Computed values

crystal  symmetry  case  method  remark  phonon frequency at 50% cumulative lattice thermal conductivity [THz]  phonon mean free path (MFP) at which cumulative κ reaches 50% of the total [nm]
bixbyite In2O3  Ia-3  point defect Sr_{In}, 1 × 10²⁰ cm⁻³ defects in the -1 charge state on S6 indium sites, relaxation time approximation at 300 K, excluding phonon scattering by free carriers  HSE06 (partly with r2SCAN force constants) + T-matrix and Boltzmann transport  the same calculation in r2SCAN missed its lab check on dopants that give free carriers; the defect's scattering is probably a little low  1.5  120
4H-SiC  P63mc  N on C's site, 4H polytype, hexagonal (h) C site, charge +1, no free-carrier scattering, 1e20 defects/cm³, 300 K, relaxation-time approximation  PBEsol (partly with r2SCAN force constants) + T-matrix and Boltzmann transport  the same calculation in r2SCAN missed its lab check on dopants that give free carriers; the defect's scattering is probably a little low  4.7  1000
ZnInGaO4  R3m  point defect Nb_{In}, ordered cell, defect charge +2, defect density 1e20 cm⁻³, relaxation time approximation at 300 K, scattering by free carriers not included  HSE06 (partly with r2SCAN force constants) + T-matrix and Boltzmann transport  the same calculation in r2SCAN missed its lab check on dopants that give free carriers; the defect's scattering is probably a little low; the change in the bonds probably reaches beyond the atoms calculated; the real, disordered material conducts heat much less well  1.4  210
wurtzite ZnO  -  point defect Au_{Zn}, defect charge -1, Au in a relaxed off-site position, scattering by free carriers excluded, 1e20 defects per cm³, at 300 K within the RTA  r2SCAN + T-matrix and Boltzmann transport  this method missed its lab check on dopants that give free carriers; the defect's scattering is probably a little low  2.5  30
zinc-blende GaP  -  point defect C_{Ga}, defect charge -1, C in a relaxed off-site position, scattering by free carriers excluded, 1e20 defects per cm³, at 300 K within the RTA  PBEsol (partly with r2SCAN force constants) + T-matrix and Boltzmann transport  the same calculation in r2SCAN missed its lab check on dopants that give free carriers; the defect's scattering is probably a little low; from a small supercell, whose images affect the defect strongly  1.3  610
zinc-blende GaAs  F-43m  vacancy on Ga's site, charge -3, no free-carrier scattering, 1e20 defects/cm³, 300 K, relaxation-time approximation  HSE06 (partly with r2SCAN force constants) + T-matrix and Boltzmann transport  the same calculation in r2SCAN missed its lab check on dopants that give free carriers; the defect's scattering is probably a little low; the change in the bonds probably reaches beyond the atoms calculated; from a small supercell, whose images affect the defect strongly; a lower structure may have been missed; this charge state may not be the stable one  1.2  270
wurtzite AlN  -  point defect Fe_{i}, +2 charge state, 1 × 10²⁰ defects per cm³, at 300 K within the relaxation time approximation, excluding scattering by free carriers  PBEsol (partly with r2SCAN force constants) + T-matrix and Boltzmann transport  the same calculation in r2SCAN missed its lab check on dopants that give free carriers; the defect's scattering is probably a little low  3.6  330
diamond (C)  -  point defect Ti_{i}, neutral defects, 1 × 10²⁰ cm⁻³, 300 K, RTA  PBEsol (partly with r2SCAN force constants) + T-matrix and Boltzmann transport  the same calculation in r2SCAN missed its lab check; from a small supercell, whose images affect the defect strongly  4.6  2000
diamond cubic Si  -  point defect C_{Si}, neutral defects, 1 × 10²⁰ cm⁻³, 300 K, RTA  r2SCAN + T-matrix and Boltzmann transport  this method missed its lab check  2.0  1100
zinc-blende GeSi  -  point defect Re_{Si}, ordered cell, defect charge -1, defect density 1e20 cm⁻³, relaxation time approximation at 300 K, scattering by free carriers not included  PBEsol (partly with r2SCAN force constants) + T-matrix and Boltzmann transport  the same calculation in r2SCAN missed its lab check on dopants that give free carriers; the real, disordered material conducts heat much less well  1.3  270
zinc-blende AlAs  F-43m  point defect Zr_{Al}, +1 charge state, 1 × 10²⁰ defects per cm³, at 300 K within the relaxation time approximation, excluding scattering by free carriers  r2SCAN + T-matrix and Boltzmann transport  this method missed its lab check on dopants that give free carriers; the defect's scattering is probably a little low  1.7  130
α-Al2O3  R-3c  point defect Co_{Al}, within the relaxation time approximation at 300 K, 1 × 10^20 defects per cm^3, each with charge -1 and 3 unpaired electrons, no scattering by free carriers  HSE06 (partly with r2SCAN force constants) + T-matrix and Boltzmann transport  the same calculation in r2SCAN missed its lab check on dopants that give free carriers; the defect's scattering is probably a little low; leaves out scattering by the defect's spin or reorientation  4.3  51
corundum-type Ga2O3  -  point defect Mo_{Ga}, +3 charge state, 1 × 10²⁰ defects per cm³, at 300 K within the relaxation time approximation, excluding scattering by free carriers  r2SCAN + T-matrix and Boltzmann transport  this method missed its lab check on dopants that give free carriers; the defect's scattering is probably a little low; the change in the bonds probably reaches beyond the atoms calculated  2.3  67
wurtzite GaN  -  point defect W_{Ga}, +3 charge state, 1 × 10²⁰ defects per cm³, at 300 K within the relaxation time approximation, excluding scattering by free carriers  HSE06 (partly with r2SCAN force constants) + T-matrix and Boltzmann transport  the same calculation in r2SCAN missed its lab check on dopants that give free carriers; the defect's scattering is probably a little low; from a small supercell, whose images affect the defect strongly  1.6  1200
B3 AlSb  -  point defect Te_{Sb}, +1 charge state, 1 × 10²⁰ defects per cm³, at 300 K within the relaxation time approximation, excluding scattering by free carriers  r2SCAN + T-matrix and Boltzmann transport  this method missed its lab check on dopants that give free carriers; the defect's scattering is probably a little low  1.8  270
β-Si3N4  -  point defect La_{Si}, RTA at 300 K, 1×10²⁰ cm⁻³ defects in the -1 charge state, La displaced on relaxation into an interstitial–vacancy-like pair, without phonon–carrier scattering  r2SCAN + T-matrix and Boltzmann transport  this method missed its lab check on dopants that give free carriers; the defect's scattering is probably a little low; this method makes the pure crystal's conductivity far too high  3.9  99